{"compound": "AgH4WNS4", "space_group": "I-4", "method": "DFT (LDA)", "CBM effective mass [m_e]": 2.18}